Simulation summary

r²SCAN+rVV10 predicts that HBr on clean TaC(100) (coverage 0.78 per nm², reacted: split into Br (on Ta) and H (on Ta), 1 Br-H bond opened) has a net Bader charge of the original adsorbate species of -1.09 e and an adsorbate-induced work-function shift, Δφ of 0.89 eV.
r²SCAN+rVV10 predicts that F2 adsorbed on bare hexagonal La2O3(0001) (coverage 0.83 per nm², reacted: split into 2 × F (on La), 1 F-F bond opened) has a net Bader charge of the original adsorbate species of -1.61 e and a VL shift upon adsorption of 0.27 eV.